DFT results

- FeTiTe (F-43m), (110) surface, no spin: r²SCAN+rVV10 ionization potential 3.90 eV
- hexagonal AlTaB4 (#191): DFT-PBEsol net magnetic moment 0.00 μB per atom
- orthorhombic ThBaO3 (#62): DFT-HSE06 formation energy -3.45 eV per atom
- rhombohedral GaBi5F6 (#155): DFT-r2SCAN density 7.83 g/cm³, energy above competing phases 231 meV/atom, cohesive energy 3.23 eV/atom